* CeSiO4 in I41/amd: r²SCAN+rVV10 density ρ 5.10 g cm⁻³, formation energy with respect to competing phases 22 meV/atom, cohesive energy 6.82 eV atom⁻¹
* CdBaLi2As2 in #156: DFT (r2SCAN) density ρ 4.99 g cm⁻³, cohesive energy 2.93 eV atom⁻¹